When RhMgF6 [R-3] is calculated with HSE, the largest spin moment on one atom is 0.792 μB.

We ran r²SCAN+rVV10 on Cu3W4YO12 [Im-3] and found that its density of states within about 0.4 eV of the Fermi level is 0.441 states/eV per atom.